Simulation summary

DFT (PBE) gives tetragonal CrCuHgZn (space group P4mm, no. 99) (pressurized to 8 GPa) a net spin moment of 0.82 Bohr magnetons per atom.
r2SCAN meta-GGA predicts that orthorhombic Cs₂Ag₃CrO₄ (space group Ibam, no. 72) has a net spin moment of 0.19 Bohr magnetons per atom.
WC gives cubic CrCo₂Si (space group Fm3̄m, no. 225) a net spin moment of 1.00 Bohr magnetons per atom.
HSE03 gives B1 MnO (remark: not the ground state) a net spin moment of 2.50 Bohr magnetons per atom.